Simulation summary

crystal & space group & case & functional & remark & diffusion barrier at -1.5% volume change under isotropic (hydrostatic) strain [eV] & diffusion barrier at +1.5% volume change under isotropic (hydrostatic) strain [eV] & migration energy at -2% biaxial strain in the (001) plane [eV] & migration energy at +2% biaxial strain in the (001) plane [eV] & migration energy at -1% strain under uniaxial stress along [100] [eV] & migration energy at +1% strain under uniaxial stress along [100] [eV] \\
\hline
monoclinic ZrO2 & P21/c & Ti migration by the vacancy mechanism, path: the lowest for long-range travel along one line, on Zr's site, paired with a vacancy of Zr, charge -4 & DFT (r2SCAN) & a rival form or path lies close; not checked against measurements & 2.303 & 2.286 & 2.466 & 2.036 & 2.294 & 2.299 \\